Calculated properties

transition state for diffusion of Cl into the Si-terminated C49-TiSi2(021) surface, axes a < c < b, 1.2 Cl atoms/nm², between its most stable site on the surface and that up to 2.37 Å deep by rev-vdW-DF2 (remark: the real surface would probably be partly covered by its own adatoms; the saddle leads to a state with a displaced host atom) → Δz of Cl from the topmost clean-surface atoms (positive outward) -2.27 Å, shortest Cl–Si distance 2.11 Å, shortest Cl–Ti distance 2.34 Å, net Bader charge of Cl -0.97 e
transition state for Cl penetration into the Mo(111) surface, 1.9 Cl atoms/nm², between its most stable site on the surface and that 2.15 to 4.3 Å deep by rev-vdW-DF2 (remark: the saddle leads to a state with a displaced host atom) → Δz of Cl from the topmost clean-surface atoms (positive outward) -3.65 Å, shortest Cl–Mo distance 2.18 Å, net Bader charge of Cl -0.89 e
transition state for diffusion of Cl into the Al-terminated θ-CuAl2(001) surface, 1.4 Cl atoms/nm², between its most stable site up to 2.15 Å deep and that 2.15 to 5 Å deep by rev-vdW-DF2 → Δz of Cl from the topmost clean-surface atoms (positive outward) -2.48 Å, shortest Cl–Al distance 2.27 Å, net Bader charge of Cl -1.12 e